DFT results

Task: estimate the HSE06@PBE result for a (110) slab of HgS (film thickness ~12 Å).
Answer: E_vac − E_VBM 6.09 eV

Q: What does r2SCAN give for a (010)-oriented surface of cotunnite-type BaI2 (10.9 Å slab)?
A: The E_vac − E_VBM is 6.99 eV.

Task: estimate the PBE result for a free-standing 2D crystal of WSSe (Imm2) (number of layers: 2).
Answer: E_vac − E_VBM 5.06 eV

Q: What does PW91 give for a (11-20)-oriented surface of ordered Mg0.25Zn0.75S0.5Se0.5 (P3m1) (8.0 Å slab)?
A: The E_vac − E_VBM is 6.06 eV.

Q: What does HSE06@PBE give for a (11-20)-oriented surface of Ga3P2As (P3m1) (3.9 Å slab)?
A: The E_vac − E_VBM is 5.87 eV.

Q: What does HSE06@PBE give for the (010) surface of alpha-PbF2 (Pnma) (7.7 Å film)?
A: The E_vac − E_VBM is 7.62 eV.

Q: What does PBE+D3(BJ) give for a (11-20)-oriented surface of wurtzite CuCl (P63mc) (3.7 Å slab)?
A: The E_vac − E_VBM is 4.80 eV.

Task: estimate the rev-vdW-DF2 result for a (11-20)-oriented surface of wurtzite InSb (P63mc) (6.9 Å slab).
Answer: E_vac − E_VBM 5.07 eV
When InSb (F-43m) is measured, the ionisation energy is 4.8 eV (sum of gap and electron affinity).

Q: What does HSE06 give for a (100)-oriented surface of Al3Sb2P (Cmc21) (12.5 Å slab)?
A: The E_vac − E_VBM is 5.58 eV.

Q: What does rev-vdW-DF2 give for a free-standing 2D crystal of molybdomenite (PbSeO3) (number of layers: 2)?
A: The E_vac − E_VBM is 6.09 eV.

Task: estimate the PBE result for a (010)-oriented surface of TiSiO4 (Cmmm) (9.4 Å slab).
Answer: E_vac − E_VBM 7.40 eV

Task: estimate the PBEsol result for a (11-20)-oriented surface of SnMgN2 (R3m) (6.8 Å slab).
Answer: E_vac − E_VBM 5.12 eV

Task: estimate the PBE+D3(BJ) result for a (100)-oriented surface of alpha-cristobalite SiO2 (7.5 Å slab).
Answer: E_vac − E_VBM 8.02 eV
As measured, SiO2 (amorphous) has an ionisation energy of 9.4 eV.

Q: What does PBE+D3(BJ) give for a (11-20)-oriented surface of wurtzite MgSe (P63mc) (8.4 Å slab)?
A: The E_vac − E_VBM is 6.26 eV.

Task: estimate the PBE+D3 result for a (11-20)-oriented surface of ordered AlP0.5As0.5 (R3m) (5.9 Å slab).
Answer: E_vac − E_VBM 5.36 eV

Q: What does rVV10 give for a (110)-oriented surface of SnS2 (I-42d) (13.0 Å slab)?
A: The E_vac − E_VBM is 6.65 eV.
Experimentally, SnS2 (P-3m1) has an ionisation energy of 6.44 eV (single crystal, 300 K, slight surface contamination, possible band bending, XPS).

Task: estimate the PBEsol result for P_S in a sheet of MoSSe (+1% in-plane biaxial strain, 1 in 12 substituted) (remark: doubtful).
Answer: E_vac − E_VBM 5.24 eV

Task: estimate the WC result for a (100) slab of ZnNaSb (approximately 11 Å thick, with Li on the outermost Na sites).
Answer: E_vac − E_VBM 4.14 eV

Task: estimate the PBE0@PBE result for a (001)-oriented surface of BC8 C (film thickness: 6.7 Å, termination: H).
Answer: E_vac − E_VBM 4.59 eV

Task: estimate the r2SCAN+D3(BJ) result for a free-standing 2D crystal of SnZrS4 (P2/m) (number of layers: 2).
Answer: E_vac − E_VBM 6.91 eV

Q: What does LDA give for a free-standing 2D crystal of HfSe2 (in-plane strain εxx = εyy = -0.8%)?
A: The E_vac − E_VBM is 5.70 eV.

Task: estimate the PBE result for a (001)-oriented surface of α-MgH2 (15.0 Å slab).
Answer: E_vac − E_VBM 5.43 eV

Task: estimate the PBEsol result for a (100)-oriented surface of In2O3 (C2/m) (11.6 Å slab).
Answer: E_vac − E_VBM 6.43 eV
As measured, In2O3 (Ia-3) has an ionisation energy of 8.15 eV.

Q: What does PW91 give for a free-standing 2D crystal of Bi3SbTe6?
A: The E_vac − E_VBM is 5.37 eV.

Q: What does PBEsol give for a (010)-oriented surface of orthorhombic SnCd2O4 (5.0 Å slab)?
A: The E_vac − E_VBM is 5.71 eV.

Task: estimate the PBEsol result for the (11-20) surface of CuPt-ordered Ga2AsSb (R3m) (4.2 Å film).
Answer: E_vac − E_VBM 5.06 eV

Q: What does PBE+D4 give for the (10-10) surface of 2H-SiC (P63mc) (10.7 Å film, hydrogen-capped)?
A: The E_vac − E_VBM is 4.97 eV.

Task: estimate the PBEsol result for a (010)-oriented surface of AlGaInP3 (Imm2) (7.9 Å slab).
Answer: E_vac − E_VBM 5.38 eV

Task: estimate the r2SCAN result for the (11-20) surface of Ga4P2AsSb (R3m) (4.0 Å film).
Answer: E_vac − E_VBM 5.48 eV

Task: estimate the r2SCAN result for the (110) surface of YbH2 (Pnma) (5.9 Å film) (remark: 4f levels left out).
Answer: E_vac − E_VBM 4.67 eV

Q: What does PBE give for the (100) surface of α-CdSO4 (Pmn21) (6.5 Å film)?
A: The E_vac − E_VBM is 7.47 eV.

Task: estimate the HSE06@PBE result for the (11-20) surface of BeZnSTe (R3m) (5.9 Å film).
Answer: E_vac − E_VBM 5.99 eV